First-principles data

At the transition-state theory on HSE06-D3(BJ)//r2SCAN+rVV10 with a ωB97M-V cluster correction level, the etch step (*Si)2SiCl2 → the surface without it + SiCl2(g) (SiCl2 leaving; once the site has reacted with 1 HCl) on Si(100)-(2×1):H with one H on each dimer atom (1.18 nm² cell) (remark: r2SCAN+rVV10 missed its lab check on barriers; a spin crossing wasn't calculated; its electronic state is in doubt; the products lie above the transition state; the saddle may be that of another motion) shows a log10 of the rate constant of crossing the barrier in s⁻¹ (25 °C) of -36.5, a log10 of the rate constant of crossing the barrier in s⁻¹ (250 °C) of -14.5 and a log10 of the rate constant of crossing the barrier in s⁻¹ (600 °C) of -2.7.